DFT (r2SCAN) predicts that Sc3Pd12Al in P4/mmm has a Sc 3d orbital occupancy per atom of 1.7, a Sc 3d-band center vs. E$_{F}$ (occupied states) of -2.57 eV, a Pd 4d orbital occupancy per atom of 9.3, a Pd 4d-band center vs. E$_{F}$ (occupied states) of -2.76 eV, an Al 3p orbital occupancy per atom of 1.9 and an Al 3p-band center vs. E$_{F}$ (occupied states) of -3.94 eV.

r2SCAN+U predicts that LaCoTeO$_{6}$ in #149 has an unsigned quadrupole coupling constant (QCC) of O of 5.80 MHz and a highest-frequency O NQR line of 1.55 MHz.

DFT (r2SCAN) predicts that PdAuZn in #8 (remark: metallic, and in good metals electrons carry most of the heat) has a Pugh's ratio B/G of 3.52, a P-wave velocity V$_{P}$ of 4.00 km/s, a v$_{t}$ of 1.81 km/s, an average sound speed v$_{avg}$ of 2.05 km/s, a θ$_{Debye}$ of 245 K and a minimum lattice thermal conductivity κ$_{min}$ of 0.69 W/(m·K).

DFT (r2SCAN) gives Ca2NiAl4Si2 in I4/mmm a d$_{NN}$(Ni–Al) of 2.44 Å, a d$_{NN}$(Al–Si) of 2.66 Å and a d$_{NN}$(Ca–Si) of 3.00 Å.

DFT (r2SCAN) gives YRhPtZn in #216 an Im ε$_{inter}$ at ħω = 3 eV of 10 and an Im ε$_{inter}$ at ħω = 5 eV of 7.3.

r2SCAN+U predicts that CdMnPuO$_{6}$ in #163 has a Cd 4d orbital occupancy per atom of 9.9, a band center ε_4d − E$_{VBM}$ of occupied Cd states of -6.78 eV, a Mn 3d orbital occupancy per atom of 4.8, a band center ε_3d − E$_{VBM}$ of occupied Mn states of -4.27 eV, a Pu 6d orbital occupancy per atom of 1.5 and a band center ε_6d − E$_{VBM}$ of occupied Pu states of -4.08 eV.

DFT (r2SCAN) gives Ti$_{3}$Rh$_{4}$In in #51 a d$_{NN}$(Ti–Rh) of 2.61 Å and a d$_{NN}$(Rh–In) of 2.74 Å.

DFT (r2SCAN) predicts that YMg12 in I4/mmm has a ΔH$_{f}$ of 0.0 eV atom⁻¹.

r2SCAN+rVV10 gives Rb2Hg2Te2S in C2/m an energy offset between the first and second valence bands of 0.03 eV.

DFT (r2SCAN) gives CaMg$_{7}$ in #225 a mean Ca Bader volume of 16.2 Å^3 and a mean Mg Bader volume of 26.4 Å^3.

r2SCAN+rVV10 predicts that C$_{28}$H$_{16}$Cu$_{2}$F$_{8}$N$_{2}$O$_{10}$ in #2 has an electron effective mass of 19.00 mₑ.

DFT (r2SCAN) predicts that Y2Ta2C3 in C2/m has an optical absorption per unit volume of a small spherical particle in water between 400 and 700 nm of 16 μm²/μm³ and an optical absorption per unit volume of a small spherical particle in water between 700 and 1350 nm of 8.0 μm²/μm³.